First-principles data

La2NiCdO6 (space group R3), R3 order with 43% unlike pairs by r²SCAN → electron effective mass 1.35 electron masses
Mg3Ga2P4 (space group C2/c), at 6 GPa by GLLB-SC → electron effective mass 0.36 electron masses
Rb3SiTe3 (space group C2/m) by GGA-PBEsol → electron effective mass 0.52 electron masses
Ca2Hf2ZrO8 (space group C2/m) by r²SCAN → electron effective mass 1.02 electron masses
neon (space group Im-3m) by r2SCAN+D3(BJ) → electron effective mass 0.76 electron masses; vs experiment: Ne (solid, Fm-3m): electron mass 0.5 m_e (from Wannier series of methyl iodide impurity, impurity absorption spectra)
PbSnSeTe (space group P63mc) by vdW-DF → electron effective mass 0.30 electron masses
InGa5Te3Se3 (space group Cm) by HLE17 → electron effective mass 0.33 electron masses
vanadium pentasulfide (space group Pmmn) by r²SCAN → electron effective mass 1.30 electron masses
ordered WS1.75Te0.25 (space group P3m1) by rVV10 (remark: doubtful: the gap is so narrow that the bands may be inverted) → electron effective mass 0.47 electron masses
wurtzite aluminum nitride, [1-100], [11-20] shear strain component = +1.5% by HSE → electron effective mass 0.30 electron masses
anti-K2NiF4-type Ca4Bi2O, [001], [100] shear strain component = +3.6% by HLE16 → electron effective mass 0.30 electron masses
ZnIn4P4Se (space group R3m), +2.4% biaxial strain parallel to (0001) by GGA-PBEsol → electron effective mass 0.04 electron masses
CSe2 (space group P42/mnm), at 1 GPa by HSE06+D3 (remark: doubtful) → electron effective mass 0.84 electron masses
MgPb2SSe2 (space group Cmc21) by GGA-PBEsol → electron effective mass 0.18 electron masses
PdSBr (space group C2/m) by r2SCAN+rVV10 (remark: doubtful) → electron effective mass 0.63 electron masses
CuAlTe2 (space group Pmn21) by r²SCAN (remark: doubtful) → electron effective mass 0.32 electron masses
ZnSe (space group P42/mnm), +1.5% biaxial strain in the (100) plane, other dimensions held by LDA → electron effective mass 0.09 electron masses; vs experiment: unstrained ZnSe (cubic, F-43m): electron mass 0.16 m_e
wurtzite MgSe (space group P63mc) by HSE → electron effective mass 0.21 electron masses
rhombohedral bismuth ferrite (space group R3c), +1% biaxial strain parallel to (11-20) by r²SCAN → electron effective mass 4.21 electron masses
Y3Ga3In2N8 (space group P2/m) by LAK → electron effective mass 0.23 electron masses
Zn2B2SiO7 (space group P-421m) by GGA-PBEsol → electron effective mass 0.41 electron masses
C12H12N2Te2 (space group P-1), at 1.5 GPa by r2SCAN+D3(BJ)-ATM → electron effective mass 1.03 electron masses
C16H8Se3 (space group P212121) by r2SCAN+rVV10 → electron effective mass 2.97 electron masses
SrPtO3 (space group Cmcm) by GGA-PBEsol → electron effective mass 1.22 electron masses
C16H4Br4N4 (space group P-1), under biaxial strain of +3.6% in the (100) plane, other dimensions fixed by HSEsol → electron effective mass 3.44 electron masses
Sc2C2N4O (space group C2/c) by r²SCAN → electron effective mass 1.96 electron masses
CO2 (space group Pa-3), at 2 GPa by r2SCAN+D3(BJ) → electron effective mass 0.73 electron masses
ordered GeSe0.25Te0.75 (space group Pmc21) by rev-vdW-DF2 (remark: doubtful) → electron effective mass 0.27 electron masses
W2MoSe6 (space group P-6m2) by HSE06+D3 → electron effective mass 0.54 electron masses
C4F6 (space group R-3m), at 6 GPa by LDA → electron effective mass 3.10 electron masses
C16H11IO (space group P1) by LDA (remark: doubtful) → electron effective mass 5.16 electron masses
α-silver gallium oxide (space group R-3m) by MS2 → electron effective mass 0.33 electron masses